DFT results

1. Pd3Ni [C2/m], Fe substituting for Ni, 1 in 8: PBEsol a-axis length 5.363 Å, lattice constant b 5.362 Å, lattice constant c 8.075 Å, average distance from the impurity site to the 12 nearest atoms 2.683 Å, per-atom volume change ΔV/V0 0.273 %
2. SnSi2 [Pm]: r2SCAN a-axis length 7.135 Å, lattice constant b 4.108 Å, lattice constant c 10.05 Å
3. Y4Rh3Pt [P4/mmm], Pd substituting for Pt, 1 in 4: r2SCAN a-axis length 4.846 Å, lattice constant c 6.898 Å, average distance from the impurity site to the 8 nearest atoms 2.992 Å, per-atom volume change ΔV/V0 0.075 %
4. NbMoCN [P-6m2, hexagonal]: r2SCAN a-axis length 2.938 Å, lattice constant c 11.48 Å
5. AgNCO [R-3, rhombohedral], Fe incorporated on the Ag sublattice (Fe_{Ag}), 1/6 substitution: HSE06 a-axis length 16.62 Å, lattice constant c 5.632 Å, average distance from the impurity site to the 2 nearest atoms 2.006 Å, per-atom volume change ΔV/V0 -3.058 %
6. SnGe6 [Imm2]: r2SCAN a-axis length 4.103 Å, lattice constant b 28.80 Å, lattice constant c 5.799 Å
7. ZrTeS4, Sb incorporated on the S sublattice (Sb_{S}) (next to 2 Te and 1 Zr) in a sheet, 1/48 substitution: r2SCAN (remark: doubtful: the cells may differ in a second way, such as a distortion that only some of them made, so their differences needn't come from the stated change) a-axis length 3.769 Å, lattice constant b 6.608 Å, thickness t measured between outermost atomic centres 3.595 Å, average distance from the impurity site to the 3 nearest atoms 3.003 Å, relative change in area per atom 0.942 %
8. LaSnSe [I4/mmm, tetragonal]: r2SCAN a-axis length 4.219 Å, lattice constant c 19.32 Å, density 6.501 g/cm3, average nearest-neighbor distance 3.034 Å, shortest interatomic contact 2.983 Å
9. Bi2OSF2 [Pmc2_1, orthorhombic]: r²SCAN+D3(BJ) a-axis length 3.777 Å, lattice constant b 7.640 Å, lattice constant c 7.133 Å
10. BeNi2Si [P4/mmm, tetragonal]: r2SCAN a-axis length 2.750 Å, lattice constant c 5.192 Å
11. 24R-silicon carbide, Cl incorporated on the C sublattice (Cl_{C}) (site 3 of 8), dopant: Cl, 3.12%: r2SCAN a-axis length 3.097 Å, lattice constant c 60.88 Å, per-atom volume change ΔV/V0 1.994 %
12. hexagonal perovskite Ba5Nb4O15, Ta incorporated on the Nb sublattice (Ta_{Nb}) (3-fold site), 1/4 substitution: r2SCAN a-axis length 5.808 Å, lattice constant c 11.83 Å, average distance from the impurity site to the 3 nearest atoms 1.859 Å, per-atom volume change ΔV/V0 0.092 %